MACE-MPA-0 (machine-learned potential) run on hafnium tantalum aluminum carbide HfTa2AlC2 in P63/mmc, No. 194 finished: incompressibility = 228 GPa
PBEsol run on Th3Pt4 in R-3 finished: incompressibility = 143 GPa
PET-MAD-S 1.6 (machine-learned potential) run on Y-Pt-Al compound Y2Pt6Al in C2/m, No. 12 finished: incompressibility = 152 GPa
EAM (force field) run on NiAu2 in C2/m finished: incompressibility = 153 GPa